{"formula": "CuIr₄Y₂P₃", "sg": "P-4m2, tetragonal", "case": "S-for-P substitution (4-fold site), 1 in every 12 substituted", "xc": "HSE12s", "remark": "doubtful: the average over energy may be far from the value at the Fermi level itself, and can even change the other way", "electronic DOS in a window of about ±0.4 eV centered on the Fermi energy [states/eV per atom]": 0.249}
{"formula": "GaIn₇Se₅S₃", "sg": "Pm, monoclinic", "xc": "PBEsol+D3(BJ)", "calculated bandgap [eV]": 0.57}
{"formula": "Sn₂Ag₆Sr", "sg": "P4/mmm, tetragonal", "xc": "GGA-PBEsol", "electronic DOS in a window of about ±0.4 eV centered on the Fermi energy [states/eV per atom]": 0.300}
{"formula": "Ti₃Cu₈", "sg": "C2/m, monoclinic", "xc": "optPBE-vdW", "remark": "doubtful: it includes the strain energy of another functional's geometry", "ΔEf [eV per atom]": -0.04}
{"formula": "AlSc₄Y₂N₇", "sg": "R-3m, rhombohedral", "case": "neutral Y-on-Sc antisite defect (site 1 of 2), calculated in a cell of 42 atoms", "xc": "r²SCAN", "mean outward displacement of first-shell atoms from the defect site [angstrom]": 0.071, "largest host-atom relaxation distance [angstrom]": 0.074}
{"formula": "VMoW₂Te₈", "sg": "P3m1, trigonal", "case": "neutral vanadium-on-W antisite defect (site 1 of 2), calculated in a cell of 36 atoms", "xc": "rVV10", "remark": "doubtful: the moment doesn't fit the electron count, so bands are partly filled on this k-mesh", "calculated ε(lowest unoccupied) − ε(highest occupied) [eV]": 0.000}
{"formula": "CoSnF6", "sg": "R-3", "case": "(10-10) surface, 7.6 Å film", "xc": "HSE", "maximum local spin moment [μB]": 2.721}
{"formula": "SnHgK₂Se₄(100)", "sg": "I-42m, tetragonal", "case": "12.0 Å thick", "xc": "HISS", "conduction band minimum below the vacuum level [eV]": 3.52}
{"formula": "Sc6RhAs2", "sg": "P-62m", "case": "(10-10) surface, 6.3 Å film", "xc": "TM", "WF [eV]": 3.19}
{"formula": "ZnCd₂Se₃(110)", "sg": "Cmc2₁, orthorhombic", "case": "8.2 Å thick", "xc": "HSE", "average nearest-neighbor distance [angstrom]": 2.500, "vertical distance between the film's topmost and bottommost nuclei [angstrom]": 7.536, "minimum nearest-neighbour distance [angstrom]": 2.361}
{"formula": "BiSb₃Se₄Te₂", "sg": "Cm, monoclinic", "case": "S-for-Se substitution (site 2 of 4), 1 in every 12 substituted", "xc": "r²SCANh", "calculated widest DOS gap near the Fermi level EF [eV]": 0.825, "calculated ε(lowest unoccupied) − ε(highest occupied) [eV]": 0.825}
{"formula": "Sn₆Te₇S₂", "sg": "P1, triclinic", "xc": "r²SCAN+rVV10", "ΔEf [eV per atom]": -0.27}
{"formula": "CsCl-type PdCa", "sg": "Pm-3m, cubic", "xc": "HISS", "remark": "doubtful", "avg. Fermi velocity vF [10⁵ m/s]": 9.545}
{"formula": "SnAgBa(100)", "sg": "P4/nmm, tetragonal", "case": "12.2 Å thick", "xc": "HSE", "remark": "doubtful", "electronic DOS in a window of about ±0.2 eV centered on the Fermi energy [states/eV per atom]": 0.373}
{"formula": "Sr4Pd8InGa3", "sg": "Fmm2", "xc": "r²SCAN", "ΔEf [eV per atom]": -0.73}
{"formula": "BaSe₂S(100)", "sg": "P-42₁m, tetragonal", "case": "14.1 Å thick", "xc": "SevenNet-l3i5 (machine-learned potential)", "surface energy per unit area [J/m²]": 0.21}
{"formula": "TiCrMnAl", "sg": "F-43m", "case": "(110) surface, 8.4 Å film", "xc": "GGA-PBEsol", "magnetic moment per atom [Bohr magnetons per atom]": 1.01}
{"formula": "strontium zinc silicate", "sg": "P-42₁m, tetragonal", "case": "Bi-for-Si substitution, 1 in every 8 substituted", "xc": "GGA-PBEsol", "total spin magnetic moment of the cell [μB]": 1, "maximum local spin moment [μB]": 0.334}
{"formula": "ScNbP", "sg": "Pnma", "xc": "PET-OMAD-S (machine-learned potential)", "ΔEf [eV per atom]": -1.12}
{"formula": "NiCoTi₂Si₂(010)", "sg": "Pmc2₁, orthorhombic", "case": "6.9 Å thick", "xc": "HSE", "WF [eV]": 3.84}
{"formula": "AgIrBa₂N", "sg": "P4/mmm, tetragonal", "case": "neutral vacancy on the Ir sublattice, 30-atom supercell, referenced to the pure elements", "xc": "GGA-PBEsol", "formation energy E_f [eV]": 2.61}
{"formula": "Sr2CrNbO6", "sg": "Fm-3m", "xc": "WC", "remark": "not the ground state", "magnetic moment per atom [Bohr magnetons per atom]": 0.30}
{"formula": "HfTi4C2N3", "sg": "I4mm", "case": "(110) surface, 8.6 Å film", "xc": "HSE", "calculated bandgap [eV]": 0.00}
{"formula": "PtRh₂MgB", "sg": "P4/mmm, tetragonal", "xc": "HSE", "electronic DOS in a window of about ±0.4 eV centered on the Fermi energy [states/eV per atom]": 0.477}
{"formula": "MoSnSe₃Te", "sg": "Pm, monoclinic", "xc": "r²SCAN", "electronic DOS in a window of about ±0.2 eV centered on the Fermi energy [states/eV per atom]": 0.509}
{"formula": "Tl₂MgSiTe₄", "sg": "I-42m, tetragonal", "xc": "HSE", "a [angstrom]": 8.585, "lattice parameter c [angstrom]": 7.022, "density [g/cm3]": 6.235, "average nearest-neighbor distance [angstrom]": 2.812, "minimum nearest-neighbour distance [angstrom]": 2.531}
{"formula": "GaBiTeO₆", "sg": "P312, trigonal", "case": "Ge-for-Ga substitution, 1 in every 6 substituted", "xc": "GGA-PBEsol", "substitutional energy [eV]": 1.66}
{"formula": "ordered Mo₀.₅W₀.₅O₃", "sg": "P4mm, tetragonal", "case": "neutral vacancy on the W sublattice, calculated in a cell of 32 atoms", "xc": "HSEsol", "remark": "doubtful: the cell's symmetry or starting geometry may have kept it from a lower structure", "calculated widest DOS gap near the Fermi level EF [eV]": 1.739, "calculated ε(lowest unoccupied) − ε(highest occupied) [eV]": 0.321}
{"formula": "Al₃Cu₂CoZrSc₂(010)", "sg": "Amm2, orthorhombic", "case": "11.3 Å thick", "xc": "DFT-LDA", "electronic DOS in a window of about ±0.2 eV centered on the Fermi energy [states/eV per atom]": 0.892}
{"formula": "Zn₂Cd₂S₃Te", "sg": "R3m, rhombohedral", "xc": "GGA-PBEsol", "remark": "without LO-TO splitting", "top zone-centre optical mode [cm-1]": 325}
{"formula": "Zn₃Cu₂Au₃(10-10)", "sg": "P-62m, hexagonal", "case": "18.1 Å thick", "xc": "r²SCAN", "remark": "doubtful: the k-mesh, or the interpolation on it, may be too coarse", "WF [eV]": 4.49}
{"formula": "Cu₂CaBaSi₂", "sg": "P-3m1, trigonal", "case": "neutral Ca self-interstitial, 24-atom supercell, referenced to the pure elements", "xc": "r²SCAN", "remark": "doubtful: it includes the strain energy of another functional's geometry", "formation energy E_f [eV]": 2.89}